According to LDA (VWN), BiLi12Sb3 (Pm-3m) (remark: doubtful: it includes the strain energy of another functional's geometry) has an enthalpy of mixing ΔH_mix from the Fm-3m end members Li3Sb and Li3Bi of 1.211 meV/atom.